Calculated properties

compound & space group & system & method & result \\
\hline
HfSi$_3$O$_8$ & P2, no. 3 & (001)-plane biaxial strain: +0.75% & PET-OMat-S (machine-learned potential) & atomic volume 9.0 Å^3/atom \\
Ag3AsSe3 & R3c & -3% biaxial strain in the (0001) plane & HSE06@PBE & calculated energy band gap 1.28 eV \\